| Formula | Symmetry | System | Theory | Remark | Result |
|---|---|---|---|---|---|
| wurtzite magnesium selenide | - | under biaxial strain of +3.6% in the (11-20) plane | r2SCAN | - | lowest optical phonon at the zone centre (negative if imaginary) 59.91 cm⁻¹; mean lattice thermal conductivity at 300 K 23.00 W/(m K); lattice thermal conductivity across the c axis at 300 K 22.85 W/(m K); lattice thermal conductivity along the c axis at 300 K 23.31 W/(m K); mean lattice thermal conductivity at 300 K with a single isotope of each element 25.07 W/(m K) |
| trigonal Mo3VS2Se6 | P3m1 | - | rVV10 | - | lowest optical phonon at the zone centre (negative if imaginary) 16.46 cm⁻¹ |
| tetragonal HgNiYGe2 | I-4m2 | - | r2SCAN | - | lowest optical phonon at the zone centre (negative if imaginary) 15.98 cm⁻¹ |
| cubic GaPtW6 | Pm-3 | - | PBEsol | - | lowest optical phonon at the zone centre (negative if imaginary) 103.6 cm⁻¹; electron-phonon coupling constant λ 0.327; electrons' mean free path at 300 K 5.919 nm |
| cubic RuMoW2 | Fm-3m | - | vdW-DF-C09 | doubtful | lowest optical phonon at the zone centre (negative if imaginary) 48.22 cm⁻¹ |
| monoclinic dilead trioxide | P21/c | at 12 GPa | r2SCAN | - | lowest optical phonon at the zone centre (negative if imaginary) 47.84 cm⁻¹; mean electronic relative permittivity 6.814; long-wavelength refractive index (mean over directions) 2.610 |
| rhombohedral Al3In4As2Sb5 | R3m | - | r2SCAN | - | lowest optical phonon at the zone centre (negative if imaginary) 24.23 cm⁻¹ |
| Mg5S3SeTe | Imm2 | at 1 GPa | r2SCAN | - | lowest optical phonon at the zone centre (negative if imaginary) 49.05 cm⁻¹; mean electronic relative permittivity 4.180; long-wavelength refractive index (mean over directions) 2.044 |